{"formula": "La3Au3Bi3As", "sg": "R3c", "case": "temperature: 300", "xc": "derived from AMSET without the carriers' screening of phonons (r²SCAN's bands fitted to HSE06's, with spin-orbit coupling), and from the phonons' Boltzmann equation (r²SCAN)", "peak figure of merit with holes at 900 K for the lattice scaled from 300 K": 2.53}